Computed values

| compound | case | functional | remark | E<sub>vac</sub> − E<sub>VBM</sub> [eV] |
|---|---|---|---|---|
| Hf<sub>2</sub>Pt<sub>2</sub>Se<sub>3</sub>STe<sub>4</sub> | isolated sheet | HSEsol | doubtful: the cells may differ in a second way, such as a distortion that only some of them made, so their differences needn't come from the stated change | 4.9 |